Computed values

As1 Li1 O4 Rb2 (Cmc2₁), nitrogen substituting for oxygen (NO) (site 3 of 3), substituted fraction x = 1/24
functional: r2SCAN
remark: doubtful: the cell isn't fully relaxed
computed largest spacing between adjacent energy levels near the Fermi level: 2.206 eV
computed occupied-unoccupied gap: 1.579 eV

Al2 Ba1 O8 Ti2 (P3̄), germanium substituting for aluminum (GeAl), substituted fraction x = 1/4
functional: HSE06
computed largest spacing between adjacent energy levels near the Fermi level: 5.304 eV
computed occupied-unoccupied gap: 0.000 eV
M_tot per cell: 1 μ_B
max. atomic spin moment m_s: 0.825 μ_B